Crystal	Space group	Method	Result
CsS4TiY	P21/m	r2SCAN+rVV10	cesium 5p occupation number per atom 6.0; band center ε_5p − E_VBM of occupied Cs states -7.39 eV; yttrium 4d occupation number per atom 1.7; titanium 3d occupation number per atom 2.7; sulfur 3p occupation number per atom 4.7; band center ε_3p − E_VBM of occupied S states -1.71 eV
ZnInGa5	P4/mmm	r2SCAN	unscreened free-electron (Drude) plasma energy 9.16 eV; lowest bare plasma energy over all polarisations 8.56 eV; energy of the lowest plasmon mode 13.03 eV; −ε_1/ε_2 at 633 nm 1.8; fraction of incident sunlight absorbed by an opaque specimen 13 %; T_vis of a 10 nm film 10 %